Sc6SiS5 (space group C2/m, monoclinic) by r2SCAN → electron phonon coupling lambda 0.39, three lowest branches share of lambda 12 %, superconducting temperature 0.35 K, superconducting temperature anisotropic 0.43 K, superconducting temperature by McMillan's formula 0.40 K, superconducting temperature by Allen and Dynes formula 0.40 K
BaZn3In2O7 (space group P6_3mc, hexagonal) by r2SCAN (remark: has imaginary modes) → most imaginary phonon frequency -95 cm-1, highest phonon frequency 646 cm-1